Computed values

rSCAN run on In2Te5 (I4/m) (remark: doubtful: it includes the strain energy of another functional's geometry) finished: ΔEf = -0.32 eV per atom; vs expt.: In2Te5 (phase not stated): formation enthalpy = -175.3 kJ/mol (298.15 K)